Calculated properties

formula & space group & case & functional & remark & magnetic moment [μB/atom] \\
\hline
Ba$_{3}$Fe$_{2}$O$_{9}$Pb & P-3m1, no. 164 & - & PBEsol+SOC & - & 0.52 \\
Ti4IrCo & P4/mmm & - & PBEsol & doubtful: the run may have ended in a false, metastable or unconverged electronic or spin state & 0.00 \\
Pt$_{2}$Se$_{8}$SnV & C2/m, no. 12 & nanosheet, 2-layer-thick film & rVV10 & - & 0.08 \\
VAl5 & P6322 & (10-10) surface, 4.2 Å film & HSE06 & - & 0.43 \\
CoFe$_{2}$MnNi$_{2}$Pd$_{2}$Pt$_{4}$ & Pm, no. 6 & - & LDA & - & 1.09 \\
L12 Co$_{3}$Ti & Pm-3m, no. 221 & - & PBEsol & doubtful: the cell isn't fully relaxed & 0.20 \\
Ti4FeZn & P4/mmm & (110) surface, 4.2 Å film & LDA & - & 0.20 \\
CsCl-type CoSc(110) & - & t$_{film}$ = 13.0 Å & TASK & - & 0.10 \\
Ge$_{2}$LaMnPd(100) & I-4m2, no. 119 & t$_{film}$ = 6.4 Å & HSE06 & - & 0.77 \\
MnPt$_{3}$(0001) & P6$_{3}$/mmc, no. 194 & t$_{film}$ = 6.8 Å & r²SCAN & - & 1.20 \\
Pt$_{4}$Ta$_{3}$V & Fmm2, no. 42 & - & PBEsol & - & 0.08 \\
Co$_{2}$Ni$_{3}$Pt$_{2}$ & P-1, no. 2 & - & r²SCAN & - & 1.00 \\